Task: estimate the r2SCAN+rVV10 result for BiSn2In in Pmmn, orthorhombic.
Answer: absorption cross section per unit volume of a small sphere in water from 400 to 700 nm 5.2 μm²/μm³ and absorption cross section per unit volume of a small sphere in water from 700 to 1350 nm 1.9 μm²/μm³